Formula & Symmetry & Functional & Average volume per atom [Å³/atom] \\
\hline
Cs6Fe2Cl5F7 & P4/mmm & r2SCAN+U+rVV10 & 24.2 \\
AgBI4 & I-4 & r2SCAN & 37.0 \\